Calculated properties

Calculations on Fe3CoNi4 (space group Pm) with PET-OMat-S (machine-learned potential) yield an E_f of -0.01 eV/atom. With AM05, we obtain for Si4Ge3C (space group P3m1) (remark: doubtful: it includes the strain energy of another functional's geometry) an E_f of 0.28 eV/atom. Experiment gives BeCl2 (Ibam) a formation enthalpy of -117.1 kcal/mol (α', direct combustion of elements). With r²SCAN+D3(BJ), we obtain for alpha-BeCl₂ (space group Ibam, No. 72) an E_f of -1.65 eV/atom. With DFT (PBEsol), we obtain for monoclinic ordered Si₀.₂₅Ge₀.₇₅O₂ (space group C2, No. 5) an E_f of -1.90 eV/atom.